Formula; Space group; Case; Theory; Remark; Axial ¹⁸¹Ta hyperfine coupling b (A∥ = a + 2b) [MHz]
diamond cubic Si; Fd-3m; interstitial Ta, charge +2, spin 3/2, about Td symmetry, nucleus: Ta with 10 Si at 2.49 to 2.79 Å, part of the defect and with the most spin; HSE06 hybrid DFT; "transition-metal guests' couplings missed their lab check; sensitive to the k-mesh; the orbital term is left out, and may be large; the isotropic part lacks core polarization; in a test radical the isotropic part was over 25% off the all-electron value"; 0.00